{"formula": "Co₄YLu(011) surface", "sg": "Immm", "xc": "r2SCAN meta-GGA", "E_surf [J m-2]": 1.6}
{"formula": "Nb₃InTe₂I₆(11-20) surface", "sg": "P3m1", "xc": "r2SCAN+rVV10", "E_surf [J m-2]": 0.4}
{"formula": "Na₇C₈S₃(001) surface", "sg": "Pmm2", "xc": "r2SCAN meta-GGA", "E_surf [J m-2]": 0.2}
{"formula": "Nb₃C₂N(10-11) surface", "sg": "P6₃/mmc", "xc": "r2SCAN meta-GGA", "E_surf [J m-2]": 2.1}
{"formula": "BeMgTe₂(102) surface", "sg": "I-42d", "xc": "r2SCAN+rVV10", "E_surf [J m-2]": 0.5}
{"formula": "Ga₂HgSiAs₄(110) surface", "sg": "I-42m", "xc": "r2SCAN meta-GGA", "E_surf [J m-2]": 0.6}
{"formula": "Be₈Ni₁₁Ti(100) surface", "sg": "P4/mmm", "case": "NSP calculation", "xc": "r2SCAN meta-GGA", "E_surf [J m-2]": 2.7}
{"formula": "TlRbCsAsTe₃(111) surface", "sg": "P2₁3", "xc": "r2SCAN+rVV10", "E_surf [J m-2]": 0.3}
{"formula": "SnHg₂(0001) surface", "sg": "P-3m1", "xc": "r2SCAN+rVV10", "E_surf [J m-2]": 0.3}
{"formula": "A15 Ta₃Ge(310) surface", "xc": "r2SCAN meta-GGA", "E_surf [J m-2]": 2.3}
{"formula": "ReTaB(301) surface", "sg": "Pmma", "xc": "r2SCAN meta-GGA", "E_surf [J m-2]": 3.7}
{"formula": "CdHg₄Sr(11-21) surface", "sg": "P-6", "xc": "r2SCAN meta-GGA", "E_surf [J m-2]": 0.5}
{"formula": "Ga₃CuZr₂(010) surface", "sg": "Cm", "xc": "r2SCAN meta-GGA", "E_surf [J m-2]": 1.7}
{"formula": "NiRe₃(110) surface", "sg": "Pm-3m", "case": "NSP calculation", "xc": "r2SCAN meta-GGA", "E_surf [J m-2]": 3.3}
{"formula": "Pr3Th4N7", "sg": "R3", "case": "(10-11) surface", "xc": "r2SCAN meta-GGA", "E_surf [J m-2]": 1.4}
{"formula": "RhVTa₂(111) surface", "sg": "Fm-3m", "xc": "r2SCAN meta-GGA", "E_surf [J m-2]": 3.0}
{"formula": "beta-tellurium dioxide(106) surface", "sg": "Pbca", "xc": "r2SCAN+rVV10", "E_surf [J m-2]": 0.3}
{"formula": "Ca₆CBi₂(10-11) surface", "sg": "P-3m1", "xc": "r2SCAN meta-GGA", "E_surf [J m-2]": 0.5}
{"formula": "SnBe₂GeP₄(112) surface", "sg": "I-4", "xc": "r2SCAN meta-GGA", "remark": "may be polar", "E_surf [J m-2]": 1.1}
{"formula": "CaSr₂SbO₆(10-3) surface", "sg": "P2₁/c", "xc": "r2SCAN meta-GGA", "E_surf [J m-2]": 0.9}
{"formula": "Cs₃KNa₂Y₂O₂F₁₀(001) surface", "sg": "Immm", "xc": "r2SCAN+rVV10", "E_surf [J m-2]": 0.5}
{"formula": "NbNOF6", "sg": "R3", "case": "(3-2-12) surface", "xc": "r2SCAN+rVV10", "remark": "perhaps lowered by a distortion", "E_surf [J m-2]": 0.1}
{"formula": "TiCoTe(311) surface", "sg": "F-43m", "case": "NSP calculation", "xc": "DFT-LDA", "E_surf [J m-2]": 1.1}
{"formula": "calcium metatantalate(110) surface", "sg": "Pbcn", "xc": "r2SCAN meta-GGA", "E_surf [J m-2]": 1.1}